First-principles data

formula, system, functional, remark, result
"GeH(GeH3)2-GeH3 + CH3COOOH reaction (aqueous Ge-Ge oxidation, cluster model of Ge)", "single-step oxidation in 1 M etchant, 3 extra water molecules treated explicitly", PBE0-D3(BJ)/SMD//B3LYP-D4, this method missed its lab check, "ΔG_TS relative to separated reactants, 2 Ge-O bond formations, Ge-Ge scission, O-O scission and H transfer, 25 °C 126.7 kJ/mol"
the aqueous oxidation of the Ge-Ge bond of Ge(GeH3)3-GeH3 (a cluster model of germanium) by H2SO5, "3 further explicit waters, etchant at 1 mol/L, its parts already together, one-step oxidation", ωB97M-V/C-PCM//B3LYP-D4, "this method missed its lab check; probably too high, as this functional overestimates saddles with a long O-O bond", "Gibbs energy of the transition state relative to the separated reactants (2 Ge-O bonds form, Ge-Ge breaks, O-O breaks and 2 H transfers, 25 °C) 157.8 kJ/mol"
NH3-mediated Ti–O bond hydrolysis in Ti(OH)3–OTi(OH)3 (TiO2 cluster model) in water, "1 M etchant, +3 explicit H2O, hydrolytic cleavage", ωB97M-V/SMD//B3LYP-D4, "this method missed its lab check; includes the metal's uptake of water; the metal may hold too few waters; forms with a further bridge, which can be much lower, were left out", "transition-state Gibbs energy with respect to the separated reactants (Ti–O scission, 25 °C) 23.2 kJ/mol"
Al-N bond breaking by H2O in the water-solvated Al(OH)2(H2O)-NHAl(OH)2(H2O) cluster model of AlN, "hydrolysis in pure water, 3 additional explicit water molecules", ωB97M-V/C-PCM//B3LYP-D4, "this method missed its lab check; includes the metal's uptake of water; the metal may hold too few waters; forms with a further bridge, which can be much lower, were left out", "transition-state Gibbs energy with respect to the separated reactants (Al–N scission, 25 °C) 29.6 kJ/mol"
oxidation of the Ge-Ge bond in the Ge(GeH3)3-GeH3 cluster (a model for germanium) by H2O2 in the presence of HCl in aqueous medium, "microsolvated by 3 additional waters, 1 M etchant with its components preassociated, oxidation in a single step", ωB97M-V/SMD//B3LYP-D4, "this method missed its lab check; probably too high, as this functional overestimates saddles with a long O-O bond", "transition-state Gibbs free energy relative to separated reactants, formation of 2 Ge-O bonds with Ge-Ge and O-O cleavage at 25 °C 145.5 kJ/mol"
"aqueous oxidation of the Ge-Ge bond of GeH-Ge at a corner of a ten-atom cage cut from germanium and capped with H, as on a (111) face (a cluster model of germanium) by H2O2", "single-step oxidation in 1 M etchant, 3 extra water molecules treated explicitly", ωB97M-V/SMD//B3LYP-D4, "this method missed its lab check; probably too high, as this functional overestimates saddles with a long O-O bond", "Gibbs energy of the transition state relative to the separated reactants (2 Ge-O bonds form, Ge-Ge breaks, O-O breaks and 4 H transfers, 25 °C) 175.7 kJ/mol"
the aqueous cleavage of the Si-Cl bond of Si(SiH3)3-Cl (a cluster model of silicon after a halogen's etch) by OH⁻, "6 further explicit waters, etchant at 1 mol/L, direct path with no adduct", ωB97M-V/C-PCM//B3LYP-D4, "this method missed its lab check; no saddle was found, so a constrained structure stands in for it", free-energy barrier from the separated reactants for Si–O bond formation and Si–Cl bond cleavage with hydrogen transfer at 25 °C 32.0 kJ/mol